| compound | space group | method | bulk modulus [GPa] |
|---|---|---|---|
| La<sub>3</sub>MnSi<sub>5</sub> | #74 | r2SCAN | 82 |
| Rh2TaIn | I4/mmm | r2SCAN | 222 |
| Sr<sub>2</sub>BeZn<sub>3</sub>P<sub>4</sub> | #164 | r2SCAN | 72 |
| Mg<sub>4</sub>Rh<sub>7</sub>P<sub>6</sub> | #229 | r2SCAN | 167 |
| Y<sub>3</sub>SiTe<sub>2</sub> | #12 | r2SCAN+rVV10 | 67 |
| Sn<sub>5</sub>B<sub>2</sub>O<sub>13</sub> | #3 | r2SCAN | 181 |
| Hf<sub>3</sub>O | #65 | r2SCAN | 151 |
| Magnéli phase Ti<sub>7</sub>O<sub>13</sub> | - | r2SCAN+U | 196 |